Relaxed structures from a DFT study of CH2OH adsorbed on Ir(111) precovered with 1.9 hfac per nm²

They can include metastable forms and reference structures, such as a clean host or a free molecule. Learned potentials proposed many of the starting structures, and made any amorphous part.

A slab (C16F18H6Ir150O7), relaxed in rev-vdW-DF2 with the first 100 atoms held:
197
Lattice="13.643 0 0 -6.8215 11.8152 0 0 0 30" pbc="T T F"
Ir 1.364 0.788 6
Ir 4.093 0.788 6
Ir 6.821 0.788 6
Ir 9.55 0.788 6
Ir 12.279 0.788 6
Ir 0 3.151 6
Ir 2.729 3.151 6
Ir 5.457 3.151 6
Ir 8.186 3.151 6
Ir 10.914 3.151 6
Ir -1.364 5.514 6
Ir 1.364 5.514 6
Ir 4.093 5.514 6
Ir 6.822 5.514 6
Ir 9.55 5.514 6
Ir -2.729 7.877 6
Ir 0 7.877 6
Ir 2.729 7.877 6
Ir 5.457 7.877 6
Ir 8.186 7.877 6
Ir -4.093 10.24 6
Ir -1.364 10.24 6
Ir 1.364 10.24 6
Ir 4.093 10.24 6
Ir 6.822 10.24 6
Ir 0 0 8.228
Ir 2.729 0 8.228
Ir 5.457 0 8.228
Ir 8.186 0 8.228
Ir 10.914 0 8.228
Ir -1.364 2.363 8.228
Ir 1.364 2.363 8.228
Ir 4.093 2.363 8.228
Ir 6.822 2.363 8.228
Ir 9.55 2.363 8.228
Ir -2.729 4.726 8.228
Ir 0 4.726 8.228
Ir 2.729 4.726 8.228
Ir 5.457 4.726 8.228
Ir 8.186 4.726 8.228
Ir -4.093 7.089 8.228
Ir -1.364 7.089 8.228
Ir 1.364 7.089 8.228
Ir 4.093 7.089 8.228
Ir 6.821 7.089 8.228
Ir -5.457 9.452 8.228
Ir -2.729 9.452 8.228
Ir 0 9.452 8.228
Ir 2.729 9.452 8.228
Ir 5.457 9.452 8.228
Ir 0 1.575 10.456
Ir 2.729 1.575 10.456
Ir 5.457 1.575 10.456
Ir 8.186 1.575 10.456
Ir 10.914 1.575 10.456
Ir -1.364 3.938 10.456
Ir 1.364 3.938 10.456
Ir 4.093 3.938 10.456
Ir 6.822 3.938 10.456
Ir 9.55 3.938 10.456
Ir -2.729 6.301 10.456
Ir 0 6.301 10.456
Ir 2.729 6.301 10.456
Ir 5.457 6.301 10.456
Ir 8.186 6.301 10.456
Ir -4.093 8.665 10.456
Ir -1.364 8.665 10.456
Ir 1.364 8.665 10.456
Ir 4.093 8.665 10.456
Ir 6.821 8.665 10.456
Ir -5.457 11.027 10.456
Ir -2.729 11.027 10.456
Ir 0 11.027 10.456
Ir 2.729 11.027 10.456
Ir 5.457 11.027 10.456
Ir 1.364 0.788 12.684
Ir 4.093 0.788 12.684
Ir 6.821 0.788 12.684
Ir 9.55 0.788 12.684
Ir 12.279 0.788 12.684
Ir 0 3.151 12.684
Ir 2.729 3.151 12.684
Ir 5.457 3.151 12.684
Ir 8.186 3.151 12.684
Ir 10.914 3.151 12.684
Ir -1.364 5.514 12.684
Ir 1.364 5.514 12.684
Ir 4.093 5.514 12.684
Ir 6.822 5.514 12.684
Ir 9.55 5.514 12.684
Ir -2.729 7.877 12.684
Ir 0 7.877 12.684
Ir 2.729 7.877 12.684
Ir 5.457 7.877 12.684
Ir 8.186 7.877 12.684
Ir -4.093 10.24 12.684
Ir -1.364 10.24 12.684
Ir 1.364 10.24 12.684
Ir 4.093 10.24 12.684
Ir 6.822 10.24 12.684
Ir 5.451 0 14.927
Ir 8.191 0.006 14.899
Ir 1.391 2.347 14.927
Ir 4.102 2.345 14.902
Ir -1.362 2.364 14.882
Ir 6.842 2.365 14.897
Ir 9.548 2.366 14.903
Ir -0.001 4.743 14.887
Ir 2.731 4.743 14.901
Ir 5.475 4.724 14.893
Ir 8.188 4.715 14.924
Ir 10.904 4.726 14.914
Ir -4.095 7.094 14.9
Ir -1.358 7.108 14.92
Ir 1.356 7.102 14.905
Ir 4.077 7.096 14.939
Ir 6.819 7.101 14.895
Ir 2.731 9.441 14.943
Ir -2.725 9.454 14.931
Ir -0.005 9.454 14.905
Ir 5.452 9.452 14.907
Ir 8.174 9.456 14.918
Ir -4.105 11.795 14.917
Ir 4.097 11.804 14.899
Ir 6.82 11.802 14.904
Ir 4.089 3.949 17.038
Ir 0.027 11.041 17.05
Ir -0.028 1.608 17.055
Ir 2.721 1.582 17.131
Ir 5.468 1.593 17.056
Ir 10.938 1.576 17.053
Ir -1.354 3.94 17.062
Ir 1.346 3.911 17.052
Ir 9.565 3.978 17.132
Ir -2.725 6.309 17.072
Ir 2.727 6.25 17.107
Ir 5.478 6.263 17.052
Ir 8.178 6.316 17.085
Ir -4.126 8.637 17.076
Ir 4.074 8.627 17.111
Ir -1.402 8.665 17.144
Ir -5.475 11.005 17.111
Ir 2.726 11.048 17.068
Ir 8.228 1.566 17.166
Ir 6.805 3.934 17.215
Ir 0.011 6.284 17.184
Ir 6.791 8.644 17.212
Ir 1.337 8.694 17.162
Ir -2.726 11.055 17.165
Ir 5.438 11.061 17.155
O 5.595 2.067 19.028
O 2.193 6.081 19.039
C 6.659 2.957 19.124
C 0.917 6.598 19.106
O 4.575 8.492 19.052
C 5.848 9.014 19.117
O 3.213 1.097 19.227
C 7.943 2.087 19.24
O 9.73 3.717 19.214
C 1.067 8.147 19.238
O -1.22 8.933 19.243
C 5.693 10.566 19.232
O -5.662 11.262 19.172
C -2.926 11.607 19.172
H 3.937 1.749 19.439
C 9.131 2.752 19.745
H -3.556 10.885 19.701
C 6.859 11.252 19.734
H -1.949 11.724 19.654
H 7.709 1.19 19.83
H 1.986 8.36 19.805
C -0.073 8.875 19.754
H 4.793 10.786 19.82
F 0.154 4.559 20.117
F 5.277 4.595 20.197
F 6.563 7.032 20.237
C 0.198 5.899 20.28
C 6.553 8.369 20.327
C 6.373 3.825 20.361
F -1.076 6.34 20.436
F 7.84 8.787 20.464
F -0.255 1.558 20.711
F 7.421 4.618 20.675
F 10.201 0.94 20.797
F 0.991 10.721 20.773
C -0.003 0.266 21.039
C 9.77 2.211 21.043
C 0.124 9.702 21.046
F 10.81 2.945 21.44
F 6.138 3.029 21.441
F 0.851 6.141 21.444
F 5.908 8.7 21.477
F -1.022 10.239 21.486
F 1.175 0.213 21.679
F 5.855 11.662 21.876
F 8.868 2.15 22.041
F 0.66 8.962 22.029

A slab (C16F18H6Ir150O7), relaxed in rev-vdW-DF2 with the first 100 atoms held:
197
Lattice="13.643 0 0 -6.8215 11.8152 0 0 0 30" pbc="T T F"
Ir 1.364 0.788 6
Ir 4.093 0.788 6
Ir 6.821 0.788 6
Ir 9.55 0.788 6
Ir 12.279 0.788 6
Ir 0 3.151 6
Ir 2.729 3.151 6
Ir 5.457 3.151 6
Ir 8.186 3.151 6
Ir 10.914 3.151 6
Ir -1.364 5.514 6
Ir 1.364 5.514 6
Ir 4.093 5.514 6
Ir 6.822 5.514 6
Ir 9.55 5.514 6
Ir -2.729 7.877 6
Ir 0 7.877 6
Ir 2.729 7.877 6
Ir 5.457 7.877 6
Ir 8.186 7.877 6
Ir -4.093 10.24 6
Ir -1.364 10.24 6
Ir 1.364 10.24 6
Ir 4.093 10.24 6
Ir 6.822 10.24 6
Ir 0 0 8.228
Ir 2.729 0 8.228
Ir 5.457 0 8.228
Ir 8.186 0 8.228
Ir 10.914 0 8.228
Ir -1.364 2.363 8.228
Ir 1.364 2.363 8.228
Ir 4.093 2.363 8.228
Ir 6.822 2.363 8.228
Ir 9.55 2.363 8.228
Ir -2.729 4.726 8.228
Ir 0 4.726 8.228
Ir 2.729 4.726 8.228
Ir 5.457 4.726 8.228
Ir 8.186 4.726 8.228
Ir -4.093 7.089 8.228
Ir -1.364 7.089 8.228
Ir 1.364 7.089 8.228
Ir 4.093 7.089 8.228
Ir 6.821 7.089 8.228
Ir -5.457 9.452 8.228
Ir -2.729 9.452 8.228
Ir 0 9.452 8.228
Ir 2.729 9.452 8.228
Ir 5.457 9.452 8.228
Ir 0 1.575 10.456
Ir 2.729 1.575 10.456
Ir 5.457 1.575 10.456
Ir 8.186 1.575 10.456
Ir 10.914 1.575 10.456
Ir -1.364 3.938 10.456
Ir 1.364 3.938 10.456
Ir 4.093 3.938 10.456
Ir 6.822 3.938 10.456
Ir 9.55 3.938 10.456
Ir -2.729 6.301 10.456
Ir 0 6.301 10.456
Ir 2.729 6.301 10.456
Ir 5.457 6.301 10.456
Ir 8.186 6.301 10.456
Ir -4.093 8.665 10.456
Ir -1.364 8.665 10.456
Ir 1.364 8.665 10.456
Ir 4.093 8.665 10.456
Ir 6.821 8.665 10.456
Ir -5.457 11.027 10.456
Ir -2.729 11.027 10.456
Ir 0 11.027 10.456
Ir 2.729 11.027 10.456
Ir 5.457 11.027 10.456
Ir 1.364 0.788 12.684
Ir 4.093 0.788 12.684
Ir 6.821 0.788 12.684
Ir 9.55 0.788 12.684
Ir 12.279 0.788 12.684
Ir 0 3.151 12.684
Ir 2.729 3.151 12.684
Ir 5.457 3.151 12.684
Ir 8.186 3.151 12.684
Ir 10.914 3.151 12.684
Ir -1.364 5.514 12.684
Ir 1.364 5.514 12.684
Ir 4.093 5.514 12.684
Ir 6.822 5.514 12.684
Ir 9.55 5.514 12.684
Ir -2.729 7.877 12.684
Ir 0 7.877 12.684
Ir 2.729 7.877 12.684
Ir 5.457 7.877 12.684
Ir 8.186 7.877 12.684
Ir -4.093 10.24 12.684
Ir -1.364 10.24 12.684
Ir 1.364 10.24 12.684
Ir 4.093 10.24 12.684
Ir 6.822 10.24 12.684
Ir -0.003 0.021 14.905
Ir 2.737 0.006 14.894
Ir 5.462 0 14.926
Ir 10.912 0.012 14.898
Ir 6.812 2.345 14.91
Ir 1.351 2.375 14.942
Ir 4.101 2.373 14.929
Ir 9.556 2.365 14.919
Ir 12.27 2.373 14.907
Ir 0.006 4.711 14.921
Ir 2.734 4.722 14.902
Ir 5.456 4.729 14.906
Ir 8.195 4.713 14.905
Ir 10.912 4.719 14.896
Ir -4.092 7.102 14.893
Ir -1.355 7.098 14.902
Ir 1.378 7.08 14.898
Ir 4.105 7.072 14.916
Ir 6.811 7.1 14.92
Ir 5.465 9.45 14.898
Ir -0.003 9.453 14.896
Ir 2.735 9.45 14.894
Ir 8.181 9.456 14.888
Ir 1.361 11.807 14.893
Ir -2.726 9.452 14.96
Ir 2.717 1.568 17.046
Ir 6.829 3.922 17.046
Ir -2.732 6.313 17.045
Ir -0.018 6.316 17.046
Ir 8.192 6.276 17.036
Ir -5.452 11.044 17.044
Ir -0.002 1.529 17.118
Ir 8.194 1.542 17.076
Ir 1.337 3.949 17.117
Ir 9.508 3.921 17.127
Ir -1.392 3.967 17.145
Ir 5.471 6.331 17.123
Ir -4.116 8.647 17.12
Ir -1.338 8.642 17.116
Ir 1.41 8.667 17.06
Ir 4.093 8.67 17.072
Ir 2.728 11.02 17.071
Ir 5.448 10.987 17.058
Ir 5.472 1.579 17.163
Ir 10.927 1.552 17.193
Ir 4.116 3.953 17.151
Ir 2.707 6.3 17.177
Ir 6.857 8.681 17.217
Ir -2.75 11.05 17.16
Ir 0.009 11.009 17.187
O 1.477 4.522 19.049
O -0.872 9.009 19.043
O -0.536 1.394 19.053
C 11.83 1.92 19.114
C 2.562 5.374 19.104
C -0.718 10.385 19.101
C -1.657 3.458 19.236
O 9.683 4.204 19.213
C 3.836 4.48 19.228
O 5.646 6.072 19.199
C 7.466 8.704 19.216
C -2.145 10.957 19.238
O 5.044 1.532 19.268
O -4.693 8.632 19.264
H -4.426 7.753 19.611
C 4.455 0.49 19.68
C 10.859 4.249 19.671
C 5.037 5.104 19.73
H 7.204 9.659 19.691
H 3.577 3.588 19.805
H -0.733 3.7 19.781
H 7.056 7.848 19.768
H -2.779 10.232 19.761
F 1.172 7.002 20.177
F 1.396 10.078 20.198
F 4.298 11.718 20.202
C 11.113 1.25 20.304
C 2.339 6.341 20.285
C 0.21 10.713 20.29
F 7.272 0.223 20.399
F 9.828 1.653 20.424
F 3.333 7.259 20.391
F 2.626 1.79 20.527
F 6.747 3.739 20.616
C 3.415 0.73 20.807
C -2.594 5.239 20.843
F -1.397 5.844 20.788
F -3.553 6.208 20.823
C 5.742 4.566 20.997
F -4.211 11.479 20.99
F 11.744 1.57 21.465
F 2.313 5.65 21.456
F -0.376 10.316 21.453
F 6.279 5.576 21.707
F 4.907 3.879 21.793
F 4.063 0.976 21.963
F 10.945 4.59 22.018

A slab (C16F18H6Ir150O7), relaxed in rev-vdW-DF2 with the first 100 atoms held:
197
Lattice="13.643 0 0 -6.8215 11.8152 0 0 0 30" pbc="T T F"
Ir 1.364 0.788 6
Ir 4.093 0.788 6
Ir 6.821 0.788 6
Ir 9.55 0.788 6
Ir 12.279 0.788 6
Ir 0 3.151 6
Ir 2.729 3.151 6
Ir 5.457 3.151 6
Ir 8.186 3.151 6
Ir 10.914 3.151 6
Ir -1.364 5.514 6
Ir 1.364 5.514 6
Ir 4.093 5.514 6
Ir 6.822 5.514 6
Ir 9.55 5.514 6
Ir -2.729 7.877 6
Ir 0 7.877 6
Ir 2.729 7.877 6
Ir 5.457 7.877 6
Ir 8.186 7.877 6
Ir -4.093 10.24 6
Ir -1.364 10.24 6
Ir 1.364 10.24 6
Ir 4.093 10.24 6
Ir 6.822 10.24 6
Ir 0 0 8.228
Ir 2.729 0 8.228
Ir 5.457 0 8.228
Ir 8.186 0 8.228
Ir 10.914 0 8.228
Ir -1.364 2.363 8.228
Ir 1.364 2.363 8.228
Ir 4.093 2.363 8.228
Ir 6.822 2.363 8.228
Ir 9.55 2.363 8.228
Ir -2.729 4.726 8.228
Ir 0 4.726 8.228
Ir 2.729 4.726 8.228
Ir 5.457 4.726 8.228
Ir 8.186 4.726 8.228
Ir -4.093 7.089 8.228
Ir -1.364 7.089 8.228
Ir 1.364 7.089 8.228
Ir 4.093 7.089 8.228
Ir 6.821 7.089 8.228
Ir -5.457 9.452 8.228
Ir -2.729 9.452 8.228
Ir 0 9.452 8.228
Ir 2.729 9.452 8.228
Ir 5.457 9.452 8.228
Ir 0 1.575 10.456
Ir 2.729 1.575 10.456
Ir 5.457 1.575 10.456
Ir 8.186 1.575 10.456
Ir 10.914 1.575 10.456
Ir -1.364 3.938 10.456
Ir 1.364 3.938 10.456
Ir 4.093 3.938 10.456
Ir 6.822 3.938 10.456
Ir 9.55 3.938 10.456
Ir -2.729 6.301 10.456
Ir 0 6.301 10.456
Ir 2.729 6.301 10.456
Ir 5.457 6.301 10.456
Ir 8.186 6.301 10.456
Ir -4.093 8.665 10.456
Ir -1.364 8.665 10.456
Ir 1.364 8.665 10.456
Ir 4.093 8.665 10.456
Ir 6.821 8.665 10.456
Ir -5.457 11.027 10.456
Ir -2.729 11.027 10.456
Ir 0 11.027 10.456
Ir 2.729 11.027 10.456
Ir 5.457 11.027 10.456
Ir 1.364 0.788 12.684
Ir 4.093 0.788 12.684
Ir 6.821 0.788 12.684
Ir 9.55 0.788 12.684
Ir 12.279 0.788 12.684
Ir 0 3.151 12.684
Ir 2.729 3.151 12.684
Ir 5.457 3.151 12.684
Ir 8.186 3.151 12.684
Ir 10.914 3.151 12.684
Ir -1.364 5.514 12.684
Ir 1.364 5.514 12.684
Ir 4.093 5.514 12.684
Ir 6.822 5.514 12.684
Ir 9.55 5.514 12.684
Ir -2.729 7.877 12.684
Ir 0 7.877 12.684
Ir 2.729 7.877 12.684
Ir 5.457 7.877 12.684
Ir 8.186 7.877 12.684
Ir -4.093 10.24 12.684
Ir -1.364 10.24 12.684
Ir 1.364 10.24 12.684
Ir 4.093 10.24 12.684
Ir 6.822 10.24 12.684
Ir -0.002 0.013 14.904
Ir 2.724 0.035 14.902
Ir 5.447 0.014 14.901
Ir 10.914 0.01 14.896
Ir 6.803 2.347 14.949
Ir -1.358 2.377 14.898
Ir 4.09 2.366 14.909
Ir 9.558 2.36 14.925
Ir -2.723 4.716 14.927
Ir -0.006 4.715 14.907
Ir 2.72 4.733 14.94
Ir 5.461 4.735 14.899
Ir 8.2 4.706 14.896
Ir -1.37 7.12 14.929
Ir 1.38 7.072 14.9
Ir 4.107 7.085 14.895
Ir 6.819 7.088 14.908
Ir 9.55 7.081 14.89
Ir 2.741 9.449 14.88
Ir 5.46 9.438 14.908
Ir -2.738 9.46 14.878
Ir 0 9.46 14.879
Ir 8.174 9.453 14.914
Ir 8.161 0.012 14.958
Ir 1.357 2.368 14.951
Ir 4.127 3.972 17.048
Ir -0.023 6.318 17.049
Ir 1.366 8.654 17.033
Ir 10.922 1.528 17.065
Ir 2.718 1.552 17.117
Ir 8.19 1.576 17.134
Ir 1.371 3.937 17.119
Ir 6.802 3.963 17.057
Ir -2.742 6.316 17.085
Ir 2.701 6.313 17.106
Ir 8.205 6.29 17.059
Ir -4.096 8.641 17.059
Ir -1.352 8.668 17.126
Ir 6.841 8.691 17.124
Ir -5.458 11.035 17.06
Ir -2.782 10.988 17.092
Ir 0.043 10.983 17.094
Ir 2.737 10.995 17.055
Ir 5.442 10.995 17.06
Ir -0.052 1.544 17.218
Ir -1.355 3.967 17.166
Ir 9.512 3.955 17.194
Ir 5.492 6.301 17.184
Ir 4.068 8.659 17.179
Ir 5.441 1.572 17.33
O -0.859 10.109 18.833
O 11.353 1.444 19.039
O 2.833 6.854 19.041
C -1.992 10.954 19.028
O 3.099 1.625 19.109
C -0.976 1.897 19.131
C 3.892 7.734 19.104
C 5.308 0.552 19.25
C -1.022 3.454 19.243
C 9.059 3.474 19.189
O 1.291 4.149 19.186
C 5.196 6.874 19.246
O 6.98 8.501 19.204
C 4.422 1.687 19.31
O 8.659 2.063 19.27
H 9.5 1.571 19.451
H 8.206 4.048 19.566
H 6.248 0.642 19.809
H 9.932 3.617 19.841
C 0.179 4.094 19.758
C 6.356 7.571 19.77
H -1.884 3.737 19.862
H 4.951 5.996 19.855
F 4.123 3.946 20.03
F -3.035 9.043 20.044
F 2.454 9.372 20.112
F 6.624 11.672 20.137
C -2.821 10.374 20.191
C 4.765 2.788 20.321
C 3.613 8.695 20.279
F -4.019 10.971 20.324
C -0.361 1.179 20.352
F 6.09 3.056 20.399
F 4.604 9.607 20.44
F 0.838 1.699 20.698
F 7.913 6.173 20.845
F -0.518 6.049 20.85
C 0.106 4.865 21.095
C 6.981 7.135 21.116
F 12.462 1.313 21.428
F 3.511 8.003 21.44
F -2.147 10.542 21.36
F 4.355 2.402 21.549
F 1.315 5.112 21.601
F 7.594 8.15 21.73
F 6.072 6.599 21.948
F -0.624 4.195 22.01

A slab (C16F18H6Ir150O7), relaxed in rev-vdW-DF2 with the first 100 atoms held:
197
Lattice="13.643 0 0 -6.8215 11.8152 0 0 0 30" pbc="T T F"
Ir 1.364 0.788 6
Ir 4.093 0.788 6
Ir 6.821 0.788 6
Ir 9.55 0.788 6
Ir 12.279 0.788 6
Ir 0 3.151 6
Ir 2.729 3.151 6
Ir 5.457 3.151 6
Ir 8.186 3.151 6
Ir 10.914 3.151 6
Ir -1.364 5.514 6
Ir 1.364 5.514 6
Ir 4.093 5.514 6
Ir 6.822 5.514 6
Ir 9.55 5.514 6
Ir -2.729 7.877 6
Ir 0 7.877 6
Ir 2.729 7.877 6
Ir 5.457 7.877 6
Ir 8.186 7.877 6
Ir -4.093 10.24 6
Ir -1.364 10.24 6
Ir 1.364 10.24 6
Ir 4.093 10.24 6
Ir 6.822 10.24 6
Ir 0 0 8.228
Ir 2.729 0 8.228
Ir 5.457 0 8.228
Ir 8.186 0 8.228
Ir 10.914 0 8.228
Ir -1.364 2.363 8.228
Ir 1.364 2.363 8.228
Ir 4.093 2.363 8.228
Ir 6.822 2.363 8.228
Ir 9.55 2.363 8.228
Ir -2.729 4.726 8.228
Ir 0 4.726 8.228
Ir 2.729 4.726 8.228
Ir 5.457 4.726 8.228
Ir 8.186 4.726 8.228
Ir -4.093 7.089 8.228
Ir -1.364 7.089 8.228
Ir 1.364 7.089 8.228
Ir 4.093 7.089 8.228
Ir 6.821 7.089 8.228
Ir -5.457 9.452 8.228
Ir -2.729 9.452 8.228
Ir 0 9.452 8.228
Ir 2.729 9.452 8.228
Ir 5.457 9.452 8.228
Ir 0 1.575 10.456
Ir 2.729 1.575 10.456
Ir 5.457 1.575 10.456
Ir 8.186 1.575 10.456
Ir 10.914 1.575 10.456
Ir -1.364 3.938 10.456
Ir 1.364 3.938 10.456
Ir 4.093 3.938 10.456
Ir 6.822 3.938 10.456
Ir 9.55 3.938 10.456
Ir -2.729 6.301 10.456
Ir 0 6.301 10.456
Ir 2.729 6.301 10.456
Ir 5.457 6.301 10.456
Ir 8.186 6.301 10.456
Ir -4.093 8.665 10.456
Ir -1.364 8.665 10.456
Ir 1.364 8.665 10.456
Ir 4.093 8.665 10.456
Ir 6.821 8.665 10.456
Ir -5.457 11.027 10.456
Ir -2.729 11.027 10.456
Ir 0 11.027 10.456
Ir 2.729 11.027 10.456
Ir 5.457 11.027 10.456
Ir 1.364 0.788 12.684
Ir 4.093 0.788 12.684
Ir 6.821 0.788 12.684
Ir 9.55 0.788 12.684
Ir 12.279 0.788 12.684
Ir 0 3.151 12.684
Ir 2.729 3.151 12.684
Ir 5.457 3.151 12.684
Ir 8.186 3.151 12.684
Ir 10.914 3.151 12.684
Ir -1.364 5.514 12.684
Ir 1.364 5.514 12.684
Ir 4.093 5.514 12.684
Ir 6.822 5.514 12.684
Ir 9.55 5.514 12.684
Ir -2.729 7.877 12.684
Ir 0 7.877 12.684
Ir 2.729 7.877 12.684
Ir 5.457 7.877 12.684
Ir 8.186 7.877 12.684
Ir -4.093 10.24 12.684
Ir -1.364 10.24 12.684
Ir 1.364 10.24 12.684
Ir 4.093 10.24 12.684
Ir 6.822 10.24 12.684
Ir 13.635 0.002 14.909
Ir 1.366 2.349 14.944
Ir -1.356 2.351 14.922
Ir 4.081 2.356 14.89
Ir 6.828 2.38 14.902
Ir 9.568 2.362 14.899
Ir -2.726 4.728 14.885
Ir -0.003 4.74 14.9
Ir 5.464 4.733 14.902
Ir 8.175 4.73 14.92
Ir 2.726 4.751 14.898
Ir -1.358 7.104 14.925
Ir 1.361 7.104 14.905
Ir 4.082 7.085 14.942
Ir 6.811 7.082 14.905
Ir 9.542 7.082 14.901
Ir -0.002 9.447 14.908
Ir 8.17 9.434 14.894
Ir -2.721 9.45 14.919
Ir 2.73 9.46 14.941
Ir 5.464 9.451 14.943
Ir -4.094 11.805 14.881
Ir -1.375 11.804 14.887
Ir 1.385 11.804 14.902
Ir 4.104 11.811 14.905
Ir 5.478 1.584 17.037
Ir 8.17 1.585 17.044
Ir 4.08 3.917 17.042
Ir -5.452 11.008 17.034
Ir -0.012 11.058 17.045
Ir -0.004 1.606 17.128
Ir 2.745 1.575 17.116
Ir 1.364 3.936 17.05
Ir 6.844 3.924 17.129
Ir -1.387 3.953 17.08
Ir 9.568 3.954 17.073
Ir -2.729 6.282 17.076
Ir 2.731 6.268 17.119
Ir -4.083 8.684 17.05
Ir -1.389 8.665 17.131
Ir 4.092 8.667 17.07
Ir 6.847 8.686 17.12
Ir 2.69 11.041 17.119
Ir 10.883 1.58 17.198
Ir 0.003 6.281 17.198
Ir 5.45 6.286 17.151
Ir 8.205 6.321 17.196
Ir 1.349 8.676 17.159
Ir 5.469 11.039 17.169
Ir -2.732 11.072 17.19
C 10.709 0.626 19.12
O 2.192 6.101 19.059
C 0.914 6.612 19.117
C 7.455 6.923 19.113
O 7.272 8.29 19.056
O 2.824 11.568 19.058
O 3.045 1.028 19.244
O 0.136 1.39 19.204
O 6.51 3.917 19.211
C 6.039 6.287 19.244
C 1.054 8.167 19.24
O -1.238 8.923 19.224
C -2.999 11.582 19.196
C 5.187 11.569 19.246
H 3.585 1.734 19.66
C 5.936 4.927 19.708
H -3.609 10.824 19.706
H -2.044 11.742 19.712
C 13.171 0.447 19.767
H 5.395 6.968 19.815
H 1.958 8.387 19.822
C -0.097 8.877 19.752
H 4.947 10.679 19.846
F 9.287 2.273 20.129
F 0.236 4.585 20.203
F -4.107 7.349 20.226
C 10.437 1.586 20.299
C 0.196 5.931 20.301
C 8.397 6.628 20.3
F 8.734 5.321 20.38
F -1.101 6.305 20.404
F 11.438 2.484 20.471
F 4.147 3.607 20.579
F 0.126 11.036 20.686
C 5.057 4.57 20.93
F -5.845 10.763 20.855
C 0.015 9.726 21.042
C 0.152 0 21.109
F 4.371 5.616 21.405
F 10.32 0.889 21.458
F 0.802 6.27 21.472
F 7.784 6.955 21.472
F 0.873 0.977 21.673
F 1.089 9.405 21.779
F -1.086 9.593 21.8
F 5.82 4.065 21.915
F 6.04 11.404 21.985
